1. CIN (R3m), at 1 GPa: HSE12 calculated energy gap 5.95 eV
2. Al2Ta3ZrC2 (P3m1): HSE06 calculated energy gap 0.00 eV
3. RhCaO6Cl (P312): SevenNet-0 (machine-learned potential) formation enthalpy -0.59 eV atom⁻¹
4. TaNb7AlGaGe2 (P1): PET-MAD-S 1.6 (machine-learned potential) mean atomic volume 17.0 A^3/atom
5. W3MoSe2Te6 (P3m1): rVV10 mean atomic volume 25.2 A^3/atom
6. GeSi5 (P3m1): PET-MAD-S 1.6 (machine-learned potential) κ_l,avg (300 K) 70.22 W/m-K, lattice thermal conductivity perpendicular to the c axis at 300 K 80.58 W/m-K, κ_L,c(300 K) 49.52 W/m-K, direction-averaged lattice contribution to the thermal conductivity at 300 K with every element isotopically pure 79.47 W/m-K
7. NiTaP (P63/mmc), same cell size and shape as HfNiP: PBEsol+DMFT largest screened d-shell local moment in the paramagnetic phase 0.000 Bohr magnetons, largest unscreened (instantaneous) d-shell local moment 0.973 Bohr magnetons, m*/m_band 1.040
8. Sr2AsCl (R-3m), +1% biaxial strain in the (0001) plane: LDA mean atomic volume 29.0 A^3/atom
9. GaAl2As3 (R3), same cell size and shape as Al2GaP3: LMBJ calculated minimum direct energy gap 2.257 eV
10. LiRuO3 (Pmmm): PBEsol calculated energy gap 0.00 eV
11. Pt2BaAs (I-42d): PET-OMat-S (machine-learned potential) mean atomic volume 28.6 A^3/atom
12. AlPTeSe3 (P1): PBEsol calculated energy gap 0.61 eV